Within DFT-r2SCAN, Er and Ni on each other's sites in ErNiC2 (space group No. 38) (charge: 0) (remark: ends as another defect, in which an exchanged atom lies far from the site that it was given) is found to have an energy required to interchange two atoms on nearby lattice sites of 6.34 eV. Al and In on each other's sites in ordered In0.5Al0.5Sb (space group No. 122) (charge: 0) was studied in r2SCAN+rVV10, where its energy required to interchange two atoms on nearby lattice sites equals 0.10 eV. Within DFT-r2SCAN, Bi and Rh on each other's sites in parkerite-type Rh3Bi2S2 (charge: 0) (remark: ends as another defect, in which an exchanged atom lies far from the site that it was given) is found to have an energy required to interchange two atoms on nearby lattice sites of 2.91 eV. Within r2SCAN+rVV10, Hf and S on each other's sites in 1T-hafnium disulfide (charge: 0) (remark: ends as another defect, in which an exchanged atom lies far from the site that it was given) is found to have an energy required to interchange two atoms on nearby lattice sites of 10.06 eV.